Calculated properties

Task: estimate the DFT (r2SCAN) result for Fe4SnAs12 (Im-3).
Answer: mean Bader basin volume (Fe) 11.2 Å³, mean Bader basin volume (Sn) 20.4 Å³ and mean Bader basin volume (As) 19.0 Å³

Q: What does r2SCAN+rVV10 give for Ag2NaPSe4 (I-42m)?
A: The mean Bader basin volume (Na) is 11.3 Å³, the mean Bader basin volume (Ag) is 22.9 Å³, the mean Bader basin volume (P) is 14.9 Å³ and the mean Bader basin volume (Se) is 31.7 Å³.

Q: What does DFT (r2SCAN) give for Al5CuPtBa (Imm2)?
A: The mean Bader basin volume (Ba) is 25.4 Å³, the mean Bader basin volume (Pt) is 38.5 Å³, the mean Bader basin volume (Cu) is 27.0 Å³ and the mean Bader basin volume (Al) is 12.7 Å³.

Q: What does DFT (r2SCAN) give for NbRhPdAu (I-4m2)?
A: The mean Bader basin volume (Nb) is 12.8 Å³, the mean Bader basin volume (Rh) is 16.2 Å³, the mean Bader basin volume (Pd) is 15.7 Å³ and the mean Bader basin volume (Au) is 17.9 Å³.

Task: estimate the DFT (r2SCAN) result for Fe2TaTi (P4/mmm).
Answer: mean Bader basin volume (Ti) 9.8 Å³, mean Bader basin volume (Ta) 14.9 Å³ and mean Bader basin volume (Fe) 15.2 Å³

Q: What does DFT (r2SCAN) give for SrCaZn2 (P4/mmm)?
A: The mean Bader basin volume (Sr) is 21.0 Å³, the mean Bader basin volume (Ca) is 16.4 Å³ and the mean Bader basin volume (Zn) is 35.0 Å³.

Q: What does DFT (r2SCAN) give for Pd3Na2O7 (P-1)?
A: The mean Bader basin volume (Na) is 8.9 Å³, the mean Bader basin volume (Pd) is 11.3 Å³ and the mean Bader basin volume (O) is 14.4 Å³.

Task: estimate the DFT (r2SCAN) result for In3Y5Sr (P6_3/mcm).
Answer: mean Bader basin volume (Sr) 21.2 Å³, mean Bader basin volume (Y) 21.2 Å³ and mean Bader basin volume (In) 45.9 Å³

Task: estimate the DFT (r2SCAN) result for Pt2NiB (Pnma).
Answer: mean Bader basin volume (Ni) 10.0 Å³, mean Bader basin volume (Pt) 16.4 Å³ and mean Bader basin volume (B) 6.1 Å³

Task: estimate the DFT (r2SCAN) result for Zn8IrSc3 (R3m).
Answer: mean Bader basin volume (Sc) 11.6 Å³, mean Bader basin volume (Ir) 24.2 Å³ and mean Bader basin volume (Zn) 15.8 Å³

Q: What does r2SCAN+rVV10 give for NdK3As2S8 (C2/c)?
A: The mean Bader basin volume (K) is 21.6 Å³, the mean Bader basin volume (Nd) is 18.8 Å³, the mean Bader basin volume (As) is 14.0 Å³ and the mean Bader basin volume (S) is 32.9 Å³.

Q: What does DFT (r2SCAN) give for Dy2Al3Si2 (C2/m)?
A: The mean Bader basin volume (Dy) is 16.9 Å³, the mean Bader basin volume (Al) is 16.2 Å³ and the mean Bader basin volume (Si) is 24.9 Å³.

Task: estimate the r2SCAN+rVV10 result for TmTlS2 (R-3m).
Answer: mean Bader basin volume (Tl) 28.8 Å³, mean Bader basin volume (Tm) 14.3 Å³ and mean Bader basin volume (S) 28.2 Å³

Task: estimate the DFT (r2SCAN) result for Al2VTi (P4/mmm).
Answer: mean Bader basin volume (Ti) 12.8 Å³, mean Bader basin volume (V) 14.1 Å³ and mean Bader basin volume (Al) 17.3 Å³

Q: What does r2SCAN+U give for MnLiFr2O4 (Cmc2_1)?
A: The mean Bader basin volume (Fr) is 37.8 Å³, the mean Bader basin volume (Li) is 3.1 Å³, the mean Bader basin volume (Mn) is 7.8 Å³ and the mean Bader basin volume (O) is 17.6 Å³.

Task: estimate the r2SCAN+rVV10 result for InCdCaCl5 (C2/c).
Answer: mean Bader basin volume (Ca) 13.1 Å³, mean Bader basin volume (Cd) 19.9 Å³, mean Bader basin volume (In) 32.0 Å³ and mean Bader basin volume (Cl) 34.0 Å³

Task: estimate the DFT (r2SCAN) result for Cu2YCaGe2 (P-3m1).
Answer: mean Bader basin volume (Ca) 14.2 Å³, mean Bader basin volume (Y) 15.6 Å³, mean Bader basin volume (Cu) 18.4 Å³ and mean Bader basin volume (Ge) 26.5 Å³

Q: What does DFT (r2SCAN) give for Heusler Rh2MnSn (Fm-3m)?
A: The mean Bader basin volume (Rh) is 17.5 Å³, the mean Bader basin volume (Mn) is 10.7 Å³ and the mean Bader basin volume (Sn) is 15.3 Å³.

Task: estimate the DFT (r2SCAN) result for Ba2GdC2O6F3 (Pbcn).
Answer: mean Bader basin volume (Ba) 23.7 Å³, mean Bader basin volume (Gd) 13.6 Å³, mean Bader basin volume (C) 3.1 Å³, mean Bader basin volume (O) 14.2 Å³ and mean Bader basin volume (F) 14.8 Å³

Q: What does DFT (r2SCAN) give for AcMoN3 (C2/c)?
A: The mean Bader basin volume (Ac) is 22.5 Å³, the mean Bader basin volume (Mo) is 12.4 Å³ and the mean Bader basin volume (N) is 17.4 Å³.

Q: What does r2SCAN+rVV10 give for C5H11N3S (P2_1/c)?
A: The mean Bader basin volume (C) is 8.8 Å³, the mean Bader basin volume (H) is 5.8 Å³, the mean Bader basin volume (N) is 13.2 Å³ and the mean Bader basin volume (S) is 31.0 Å³.

Q: What does r2SCAN+rVV10 give for Y6SiAs2Te3 (C2/m)?
A: The mean Bader basin volume (Y) is 16.4 Å³, the mean Bader basin volume (Si) is 35.0 Å³, the mean Bader basin volume (As) is 34.2 Å³ and the mean Bader basin volume (Te) is 40.1 Å³.

Task: estimate the DFT (r2SCAN) result for Mo2YLaC3 (Cm).
Answer: mean Bader basin volume (La) 20.7 Å³, mean Bader basin volume (Y) 15.5 Å³, mean Bader basin volume (Mo) 16.3 Å³ and mean Bader basin volume (C) 14.2 Å³

Task: estimate the DFT (r2SCAN) result for Pt6LaB2 (P6/mmm).
Answer: mean Bader basin volume (La) 19.8 Å³, mean Bader basin volume (Pt) 20.1 Å³ and mean Bader basin volume (B) 5.9 Å³